Computed values

According to DFT-r2SCAN, orthorhombic Ta6V3Ni3C2 in Imm2 has a ΔE_f of -0.44 eV per atom.